KFeO3 (R3); r2SCAN; energy of formation: -1.46 eV per atom
ordered GaSe0.25S0.75 (Cm); r2SCAN+D3(BJ); mean electron mass: 0.24 electron masses